First-principles data

Within optB88-vdW//rev-vdW-DF2, the reaction Al(CH3CH(CH2)CH3)2(CH3)* → Al(CH3CH(CH2)CH3)(CH3)* + CH3CH(CH2)CH3* on Al-terminated Al3Ta(110) (remark: this method puts whole depositions too far uphill; a bond is so stretched that an adsorbate may be little more than its pieces) is found to have a surface reaction energy ΔE, each adsorbate in its own cell of 0.17 eV.
Within optB88-vdW//rev-vdW-DF2, the step H$_2$O* + Br* → HBr* + OH* on the Si-terminated (112) facet of the tetragonal phase of MoSi$_2$ (remark: not checked against measurements) is found to have a surface reaction energy ΔE, each adsorbate in its own cell of 0.31 eV.
Within optB88-vdW//rev-vdW-DF2, bond cleavage in MoO(NH)* yielding MoON* and H* on the Mo/N-terminated (001) facet of β-phase Mo$_2$N (remark: this method puts whole depositions too far uphill) is found to have a surface reaction energy ΔE, each adsorbate in its own cell of 0.58 eV.
the conversion of adsorbed W(CH$_3$)$_2$ and adsorbed hydrogen into adsorbed W(CH$_3$) and adsorbed CH$_4$ on W(110) was studied in rev-vdW-DF2 (remark: this method puts whole depositions too far uphill), where its surface reaction energy ΔE, each adsorbate in its own cell equals 1.15 eV.
The reaction [C6H6N]* + Ru(tmm)(CO)3 → [C6H6N]Ru(tmm)(CO)2* + CO (Ru(tmm)(CO)3 = tricarbonyl(trimethylenemethane)ruthenium) at a full inhibitor layer of aniline (bound by aniline → C6H6N* + H*; 1.4 per nm²), less one molecule per cell, on dried amorphous SiO$_2$ surface exposing strained Si sites (free OH density 1.4 nm⁻²) (1.45 nm² supercell) was studied in optB88-vdW//r²SCAN+rVV10 (remark: not checked against measurements; one patch of a glass that a learned potential made; the separated products may be too high; the slab has a lower form), where its net reaction energy with reactants and products at infinite separation equals 1.39 eV.
Within rev-vdW-DF2, the bond scission of adsorbed Al(CH$_3$)$_2$Cl that gives Al(CH$_3$)$_2$* and Cl* on copper (111) (remark: this method puts whole depositions too far uphill) is found to have a surface reaction energy ΔE, each adsorbate in its own cell of 0.23 eV.
The reaction AlH3(NMe3) → AlH2(NMe3)* + H* (AlH3(NMe3) = trihydrido(trimethylamine)aluminium) on clean ruthenium (0001) surface (1.01 nm² supercell) was studied in optB88-vdW//r²SCAN+rVV10 (remark: not checked against measurements), where its reaction energy with the products still adsorbed, referenced to the separated reactants equals -3.85 eV.
Within rev-vdW-DF2, the reaction Mo(acac)2* + H* → Mo(acac)* + Hacac* on Mo(110) (Hacac: acetylacetone (enol), acac: acetylacetonate) (remark: this method puts whole depositions too far uphill) is found to have a surface reaction energy ΔE, each adsorbate in its own cell of 1.55 eV.